DFT results

Within SCAN, CuScLa2 (P4mm, no. 99) is found to have a formation energy of -0.09 eV per atom. Zn2Pt3Ta (P4/mmm, no. 123) was studied in PET-OMat-S (machine-learned potential) (remark: without LO-TO splitting), where its highest zone-center phonon equals 196 cm⁻¹. SnSi5 (P3m1) (-1.5% biaxial strain in the (0001) plane) was studied in GFN1-xTB (tight binding), where its volume equals 22.9 Å³ per atom. SnPb2SeS2 (C2/c, no. 15) was studied in GGA-PBEsol, where its lattice constant a equals 7.247 Å, its lattice constant b equals 12.58 Å, its lattice constant c equals 7.252 Å, its density equals 7.210 g/cm³, its mean distance to the nearest neighbour equals 2.912 Å and its β of the conventional cell equals 109.6 °. ZnCd6Se7 (R3m, no. 160) was studied in LDA, where its volume equals 26.7 Å³ per atom. Pb6Bi3IBr2 (C2/m) was studied in HSE, where its volume equals 35.8 Å³ per atom. Au4Rb2K4BrCl (I-4m2, no. 119) was studied in r²SCAN, where its volume equals 31.4 Å³ per atom. AlAg2 (Fm-3m, no. 225) was studied in r²SCAN, where its volume equals 18.9 Å³ per atom. AlGa2N3 (P3m1, no. 156) (+3% axial strain along [0001] at fixed cross-section) was studied in GGA-PBEsol, where its energy relative to the unstrained cell equals 11.56 meV/atom and its uniaxial stress, positive in tension equals 11.53 GPa. Be2Hg4Se5Te (P3m1) was studied in PET-OMAD-S (machine-learned potential), where its formation energy equals -0.24 eV per atom. Au2PtTi (P4/mmm, no. 123) was studied in LAK (remark: doubtful: it relaxed to a cell whose proportions differ from the given one's by over 8%), where its density of states within about 0.2 eV of the Fermi level equals 0.641 states/eV per atom, its mean Fermi velocity equals 3.647 10⁵ m/s, its spin polarisation near the Fermi level equals 29.11 % and its largest spin moment on one atom equals 1.188 μB. Within HSE, Ga2Hf4CN (P-3m1, no. 164) (remark: doubtful: the average over energy may be far from the value at the Fermi level itself, and can even change the other way) is found to have a density of states within about 0.2 eV of the Fermi level of 0.266 states/eV per atom. Within PET-OMAD-S+D3(BJ) (machine-learned potential), AsPO2F6 (P-1, no. 2) (pressurized to 4 GPa) (remark: without LO-TO splitting) is found to have a highest zone-center phonon of 1171 cm⁻¹. Within r²SCAN, AuMo4C2As (P-6m2, no. 187) is found to have a volume of 13.7 Å³ per atom. PdSbAs (Pmn21, no. 31) was studied in PET-OMat-S (machine-learned potential) (remark: doubtful: it relaxed to a cell whose proportions differ from the given one's by over 8%), where its lowest optical phonon at the zone centre (negative if imaginary) equals 67.51 cm⁻¹. Within BEEF-vdW, GaRhRuZr (F-43m, no. 216) ([110]–[001] shear strain: +2.25%) is found to have a calculated band gap of 0.00 eV.